Simulation summary

Task: estimate the optB88-vdW result for Ca4Bi4O8IBrCl2 (Cm) (remark: doubtful: it includes the strain energy of another functional's geometry).
Answer: alloy formation enthalpy from the Cm parent compounds Ca4Bi4O8IBr3 and Ca4Bi4O8ICl3 1.970 meV per atom